First-principles data

At the r2SCAN+U level, BiFeB2O6 (R-3) shows an energy offset ΔE to the next same-spin valence band of 0.19 eV.
According to r2SCAN+U, CoBaTe2O8 (C2/m) has an energy offset ΔE to the next same-spin valence band of 0.12 eV.
At the DFT-r2SCAN level, NaGdTiO4 (sodium gadolinium titanium oxide) (P4/nmm) shows an energy offset ΔE to the next same-spin valence band of 0.00 eV.
According to r2SCAN+rVV10, K3PaPu3Se8 (R-3m) has an energy offset ΔE to the next same-spin valence band of 0.61 eV and a ΔE to VB top of opposite spin of 1.90 eV.
At the DFT-r2SCAN level, RbNaOs2O8 (C2/m) shows an energy offset ΔE to the next same-spin valence band of 0.00 eV.
According to r2SCAN+U+rVV10, NH4WCl6 (C2/c) has an energy offset ΔE to the next same-spin valence band of 0.81 eV.
At the DFT-r2SCAN level, VSrHO2 (P4/mmm) shows an energy offset ΔE to the next same-spin valence band of 0.00 eV.
At the r2SCAN+U level, Ac2NiOsO8 (P-1) shows an energy offset ΔE to the next same-spin valence band of 0.50 eV.
At the r2SCAN+U level, quadruple perovskite Fe4Cu3DyO12 shows an energy offset ΔE to the next same-spin valence band of 0.00 eV.
At the r2SCAN+U level, Na2CdNiCl6 (sodium cadmium nickel chloride) (R3) shows an energy offset ΔE to the next same-spin valence band of 0.00 eV.
According to DFT-r2SCAN, K4Tl3MnO8 (potassium thallium manganese oxide) (C2/m) has an energy offset ΔE to the next same-spin valence band of 0.86 eV.
According to DFT-r2SCAN, Gd2MgTiO6 (P21/c) has an energy offset ΔE to the next same-spin valence band of 0.00 eV.
At the r2SCAN+rVV10 level, NpBr3Cl (Pmma) shows an energy offset ΔE to the next same-spin valence band of 0.00 eV.
According to r2SCAN+U, TlFeP2O8 (I-4m2) has an energy offset ΔE to the next same-spin valence band of 0.05 eV.
At the r2SCAN+U level, MgCrP2O7 (P21/c) shows an energy offset ΔE to the next same-spin valence band of 0.00 eV.
At the r2SCAN+rVV10 level, Na2MnSnS4 (C2) shows an energy offset ΔE to the next same-spin valence band of 0.33 eV.